NbWSe2Te2 (P3m1) (+0.5% biaxial strain in the (0001) plane) was studied in DFT (r2SCAN) (remark: doubtful: the average over energy may be far from the value at the Fermi level itself, and can even change the other way), where its DOS near EF (about ±0.4 eV) equals 0.439 states/eV per atom.
Within BEEF-vdW, orthorhombic Mn5Co6In (No. 65) is found to have a DOS near EF (about ±0.4 eV) of 0.748 states/eV per atom, a spin polarization near the Fermi level of 65.92 % and a maximum local spin moment of 2.999 μB.
tetragonal La2Bi2O4I3Br (No. 107) was studied in DSH, where its computed lowest direct band-gap energy E_dir equals 3.478 eV.
Within SevenNet-l3i5 (machine-learned potential), Co4Ni4N (I4/mmm) (+2.4% uniaxial strain along [001]) is found to have an energy relative to the unstrained structure of 5.035 meV atom⁻¹ and a uniaxial stress (+ tensile, − compressive) of 6.703 GPa.